First-principles data

1. Nd2Ti2O5Se [P4/mmm]: SevenNet-l3i5 (machine-learned potential) energy of formation -2.73 eV/atom
2. orthorhombic Ag5PdSn2 [Pmm2, #25]: PET-OMAD-S (machine-learned potential) energy of formation -0.13 eV/atom
3. Pd3Pt2NiGe3 [Pm]: r2SCAN energy of formation -0.46 eV/atom
4. orthorhombic ordered Hf0.25Zr0.75Se2 [Amm2, #38]: PBEsol (remark: doubtful: it includes the strain energy of another functional's geometry) energy of formation -1.05 eV/atom
5. monoclinic Pb3C2Ge [Cm, #8]: PBEsol energy of formation 1.18 eV/atom
6. orthorhombic ditantalum pentoxide [Pmmn, #59]: PBE (remark: doubtful: it includes the strain energy of another functional's geometry) energy of formation -2.83 eV/atom; vs experiment: Ta2O5 (phase not stated): formation enthalpy -2090 kJ/mol (298 K)
7. IrRhNiAl3 [P3m1]: r2SCAN (remark: doubtful: it includes the strain energy of another functional's geometry) energy of formation -0.94 eV/atom
8. PdPtSi2 [P21/m]: LDA (remark: doubtful: it includes the strain energy of another functional's geometry) energy of formation -0.66 eV/atom